DFT results

At the r2SCAN+rVV10 level, Ir_Pt in 1T-platinum diselenide in P-3m1, No. 164 (1 in every 18 substituted) shows an energy of substitution of -0.01 eV. According to HSE06 hybrid DFT, In_Ga (4-fold site) in Ca₂Ir₄Ga₃Al in P-4m2, No. 115 (1 in every 12 substituted) has an energy of substitution of 0.82 eV. According to DFT (PBEsol), C_As in InAs (indium arsenide) (1 in every 16 substituted) (remark: doubtful) has an energy of substitution of 3.04 eV. According to r2SCAN meta-GGA, Al_Sn in BaAg₂SnSe₃Te in P1, No. 1 (1 in every 4 substituted) (remark: doubtful) has an energy of substitution of -1.14 eV. According to MACE-MPA-0 (machine-learned potential), As substituting for Ru in RuO2 in Pa-3 (1 in 8) has an energy of substitution of 0.20 eV. At the PET-OMat-S (machine-learned potential) level, Sb substituting for Sn (site 1 of 2) in Ge3Sn2SiN8 in Pm (1 in 4) shows an energy of substitution of 1.44 eV. At the DFT (PBEsol) level, S substituting for O (next to 4 Lu) in Lu2Ir2O7 in Fd-3m (1 in 28) shows an energy of substitution of 5.42 eV. According to r2SCAN meta-GGA, Cl_Se (site 1 of 3) in La₈Ge₃Se₅ in R-3m, No. 166 (1 in every 10 substituted) has an energy of substitution of 0.57 eV. According to DFT (PBEsol), Cu_Mg in MgTi₃C in Pm-3m, No. 221 (1 in every 7 substituted) has an energy of substitution of -0.11 eV. According to DFT (PBEsol), Cl_Se (site 1 of 3) in Bi₃AsSe₃ in P2₁/m, No. 11 (1 in every 12 substituted) (remark: doubtful: the cells may differ in a second way, such as a distortion that only some of them made, so their differences needn't come from the stated change) has an energy of substitution of -0.85 eV. According to MACE-MPA-0 (machine-learned potential), Cu_Pd in CsPdF₆ in R-3m, No. 166 (1 in every 8 substituted) has an energy of substitution of 1.53 eV. At the MACE-MPA-0 (machine-learned potential) level, Cs_Ba in BaSn₂Ge₂ in I4/mmm, No. 139 (1 in every 5 substituted) shows an energy of substitution of 1.07 eV. According to HSE06 hybrid DFT, W_Cu in stannite-type copper zinc germanium sulfide (1 in every 8 substituted) (remark: doubtful: it includes the strain energy of another functional's geometry) has an energy of substitution of 4.36 eV. At the SCAN+rVV10 level, vanadium incorporated on the Nb sublattice in LaNb₂Al₄ in I4/mmm, No. 139 (1 in every 8 substituted) (remark: doubtful: it includes the strain energy of another functional's geometry) shows an energy of substitution of 0.45 eV. According to vdW-DF-C09, Cu_Pd (next to 8 Pd and 4 Sc) in ScHfPd₆ in P4/mmm, No. 123 (1 in every 24 substituted) (remark: doubtful: it includes the strain energy of another functional's geometry) has an energy of substitution of 0.62 eV. According to OFR2, As_Te (site 1 of 2) in Ge₆S₃SeTe₂ in P1, No. 1 (1 in every 4 substituted) (remark: doubtful: it includes the strain energy of another functional's geometry) has an energy of substitution of 0.31 eV.